alpha-quartz SiO₂ (P3₂21, no. 154), Se substituting for O, ground-state configuration in each charge state
functional: r2SCAN
remark: the supercell may bias an open shell's anisotropy; not checked against measurements
lowest eigenvalue of the elastic dipole tensor in charge state +1, with the Fermi level at the VBM (positive for lattice expansion): 1.3 eV
P_2 (principal elastic dipole components ordered P_1 ≤ P_2 ≤ P_3, positive = expansive), q = +1, E_F = E_VBM: 3.1 eV
maximum eigenvalue of the elastic dipole tensor P_ij for q = +1 and E_F = E_VBM (positive = expansive): 10.1 eV

amorphous InGaZnO₄ with 6.9 OH groups/nm², Zr atom (bonded to 4 N, and to O of the surface) of intact adsorbed Zr(NMe2)4, θ = 0.86 nm⁻²
functional: r²SCAN+rVV10
remark: one small patch, and a learned potential made the glass; the surface is metastable, as it has a lower form; at best metastable, as a reacted form is lower
smallest bond length d(Zr–N): 2.04 Å
distance from Zr to its farthest bonded N neighbor: 2.27 Å
Zr–O(surf) bond length: 2.20 Å
height above the topmost non-hydrogen atom of the adsorbate-free surface: 1.1 Å

dissociation of adsorbed CH₃C(C)CHC(C)CH₃ to adsorbed CH₃C(C)CH and CH₃CC on the Ru(0001) surface with CN preadsorbed at a coverage of 2.0 nm⁻², surface cell area 1.02 nm²
functional: rev-vdW-DF2
remark: not checked against measurements
reaction energy relative to isolated adsorbed species, without coadsorbate interactions: 0.52 eV